Calculated properties

Calculations on Se (R-3m) (at 1 GPa) with r2SCAN meta-GGA (remark: doubtful: it includes the strain energy of another functional's geometry) yield an enthalpy relative to the P3221 structure of 180.2 meV/atom. Calculations on S (Pm-3m) (at 4.5 GPa) with PW91 (remark: doubtful: it includes the strain energy of another functional's geometry) yield an enthalpy relative to the P3221 structure of 341.5 meV/atom. Calculations on wurtzite HgTe (at 0.5 GPa) with AM05 yield an enthalpy relative to the P3221 structure of -42.85 meV/atom.